HSE06-D3(BJ)//r2SCAN+rVV10 run on amorphous Si2N2O terminated with 1.7 NH2, 3.4 OH and 3.4 NH groups per nm², etch step (*NH)(*O)SiF2 + HF(g) + HF(g) → (*O)SiF3···*NH2 + HF(g) (HF adding across the Si-N back bond, with a second HF as the proton's relay; once the site has reacted with 1 HF), before the step, the reacting Si has bonded neighbors F at 1.58 and 1.60 Å, O at 1.62 Å and N at 1.68 Å, simulation cell area 1.18 nm² (remark: not checked against measurements; one patch of a glass that a learned potential made; one site of one small amorphous model; the surface is metastable, as it has a lower form) finished: combined adsorption energy E_ads of both molecules in the pre-reaction complex (negative if favourable) = -1.18 eV, reaction energy from separated reactants to separated products at the most favorable site found = -0.41 eV
rev-vdW-DF2//r2SCAN+rVV10 run on Si(100)-(2×1) fully covered by NH2–Si–Si–H dimers, all oriented the same way within the row, etch step (*Si)2(*SiH)Si(NH2) + H2O(g) + H2O(g) → (*Si)(*SiH)Si(NH2)(OH) + *SiH + H2O(g) (H2O breaking the Si-Si back bond, with a second H2O as the proton's relay), computational cell spanning 1.18 nm² in the surface plane (remark: not checked against measurements) finished: combined adsorption energy E_ads of both molecules in the pre-reaction complex (negative if favourable) = -1.10 eV, energy of the separated products relative to the separated reactants = -0.32 eV, reaction energy from separated reactants to separated products at the most favorable site found = -0.43 eV, energy change on forming the adsorbed products from the separated reactants = -0.78 eV, E_des of the gaseous product = 0.45 eV